EtI adsorbed on amorphous SiO2 with 4.1 OH per nm², associative (non-dissociative) adsorption at 0.69 nm⁻² | rev-vdW-DF2//r2SCAN+rVV10 (remark: the same calculation in r2SCAN+rVV10 missed its lab check; one small patch, and a learned potential made the glass; the surface is metastable, as it has a lower form) | E_ads (negative for stable adsorption): -0.73 eV
pyridine adsorbed on amorphous Al2O3 with 7.2 F per nm², associative (non-dissociative) adsorption at 0.90 nm⁻² | r2SCAN+rVV10 (remark: not checked against measurements; one small patch, and a learned potential made the glass; the surface is metastable, as it has a lower form) | E_ads (negative for stable adsorption): -2.07 eV